{"compound": "hexagonal Ca₃NBi", "space_group": "P6₃/mmc", "method": "r2SCAN", "calculated smallest valence-to-conduction band gap at the same k-point [eV]": 0.850}
{"compound": "wurtz-stannite copper zinc silicon sulfide", "system": "(001) biaxial strain, ε = -1.5%", "expt.": "unstrained Cu2ZnSiS4 (wurtz-stannite, Pmn21): smallest direct gap 3.32 eV (300 K)", "method": "r2SCAN", "calculated smallest valence-to-conduction band gap at the same k-point [eV]": 1.905}